DFT results

cesium metaphosphate [No. 20] by r2SCAN0 -> calculated band gap 8.04 eV